Simulation summary

Compound & Symmetry & System & Theory & Remark & Result \\
\hline
wurtzite GaN & - & Zn_Ga–As_N complex, charge 0, spin 1/2, about Cs symmetry, nucleus: Ga with 3 N at 1.92 to 1.93 Å and 1 As at 2.29 Å, 2.29 Å from the atom with the most spin & DFT-HSE06 & - & CQ(⁶⁹Ga) 16.2 MHz; asymmetry parameter η 0.43; net unpaired spin inside the atomic Voronoi polyhedron 0.011 electrons; Ns↑ − Ns↓ in the atom's PAW sphere -0.002 electrons; Nd↑ − Nd↓ in the atom's PAW sphere 0.005 electrons \\
h-BN & P63/mmc & Be on B's site next to a vacancy of N, at the measured lattice, charge +2, atom: Be with 3 N at 1.56 to 1.89 Å, part of the defect & r2SCAN ΔSCF & such values missed their lab check, which had only other elements; functionals differ on Be's initial-state shifts & Be 1s BE shift due to initial-state effects, relative to the Be-on-B defect at q = -1 5.15 eV; Be 1s XPS shift due to final-state effects (referenced to beryllium substituting for boron in the -1 charge state) -0.04 eV \\
rearranged form of amorphous InGaZnO4 with OH, then modified (OH replaced by Cl: 3.4 per nm²) & - & recoil ejection of Zn from the surface, kick along the outward normal to the Zn atom, which has 3 Zn-O and 1 Zn-Cl bonds to the surface and lies 1.79 Å below the highest atom, 1.16 nm² cell at 0 K, one trajectory after a recoil of 14.59 eV, the departing fragment being the kicked atoms with any ligands that hung on them, less any that have broken away & r2SCAN molecular dynamics & a learned potential made the glass & restoring force on the departing fragment at 66.41 fs 2.40 eV/Å; restoring force on the departing fragment at 81.41 fs 1.57 eV/Å; restoring force on the departing fragment at 96.41 fs 1.78 eV/Å; restoring force on the departing fragment at 114.41 fs 1.87 eV/Å; restoring force on the departing fragment at 135.41 fs 1.72 eV/Å; restoring force on the departing fragment at 165.41 fs -1.36 eV/Å \\
a Ga vacancy near the interface of Si3N4 on the polar faces of Al0.25Ga0.75N & - & 5.8 Å into the Al0.25Ga0.75N from interface 1, the metal face, (0001), of Al0.25Ga0.75N against Si3N4, at a site bonded to 4 N & HISS & one site in one model; shallow levels aren't counted; the defect moves or rebonds away from this site; a broken-symmetry spin state & stable charge state at the VBM of Al0.25Ga0.75N 4 e; stable defect charge state at EF = EC of Al0.25Ga0.75N -3 e \\
α-quartz GeO2 & No. 152 & Ar_i, most stable configuration on the diffusion path & DFT-r2SCAN & not checked against measurements & relaxation volume in charge state 0 39.0 Å3 \\
gas-phase dissociation YCl3(NMe3) → YCl2(NMe3) + Cl & - & - & B2GP-PLYP-D3(BJ)//ωB97X-D3(BJ) & not checked against measurements & ΔE_diss(0 K) 5.79 eV \\
fluorinated wurtzite ZnO(10-10), with 11.9 F per nm² & - & ligand transfer F* + ZrCl4 → Cl* + ZrFCl3, which hands Cl to a top Zn atom (originally bonded to 4 F and 1 O), 1.34 nm² cell & r2SCAN+rVV10 & not checked against measurements; the surface is metastable, as it has a lower form & reaction energy at infinite separation of both reactants and products -0.77 eV; reaction energy with products still adsorbed, relative to the separated reactants -2.49 eV; desorption energy of the volatile product 1.71 eV \\
hafnon (HfSiO4) & - & Mn_Hf, charge -1, spin 2, about C2v symmetry, nucleus: Si with 4 O at 1.61 to 1.63 Å, 2.85 Å from the atom with the most spin & r2SCAN on HSE06 geometries & the isotropic part lacks core polarization & isotropic HFCC of ²⁹Si 0.42 MHz; ²⁹Si dipolar hyperfine coupling T (A∥ = a_iso + 2T) -0.61 MHz \\
reaction Hf(CH2)(CH3)Cp2* → Hf(CH3)Cp2* + CH2* on Si-terminated HfSi(210) (axes b < c < a) & - & - & rev-vdW-DF2 & - & stretched Hf-C bond length in the TS geometry (bond breaking) 3.36 Å; abs(ν_imag) at the TS, rigid slab 28 1/cm; Bader charge on the adsorbate in the transition state (net) -0.90 e; zero-point energy correction to the forward activation energy -0.06 eV \\
a shorted capacitor of wurtzite Al0.67Sc0.33N (0001) between Mo(110) electrodes & - & 8 cation planes thick, ordered alloy with zigzag chains of the rarer cation, bcc Mo strained to fit the film, single domain, with In in place of all the outermost cations at its top interface & PBEsol on r2SCAN+rVV10 geometries & not checked against measurements; an interface reacted; such voltages were far off in lab checks, mostly with the wrong sign & built-in bias from the top-minus-bottom electron barrier difference at zero electric displacement 0.15 V \\
bare β-Ga2O3(010) & - & ordered monolayer of the amine C18H39N (R-NH2 → RNH2*, R = octadecyl), molecules packed at 4.37 per nm², 3 to a cell & r2SCAN+rVV10 on rev-vdW-DF2 geometries & not checked against measurements; the uncoated surface has a lower, rebuilt form; includes a rearrangement of the surface & per-molecule reaction energy ΔEr (from the uncoated surface and gaseous reactant, ΔEr < 0 favorable) -3.13 eV \\
chlorinated monoclinic HfO2(-111) bearing Cl at 2.3 terminal and 6.9 bridging sites per nm² & - & surface Hf atom (bonded to 4 O and 3 Cl, and to O of the adsorbate; 1.9 Å below the adsorbate-free surface's top heavy atom) beside intact adsorbed MeOH, surface concentration Γ = 0.76 nm⁻² & r2SCAN on r2SCAN+rVV10 geometries & - & Hf Bader charge (ground state) 2.59 e; q_Bader(Hf) with the core hole (hole charge included) 2.68 e \\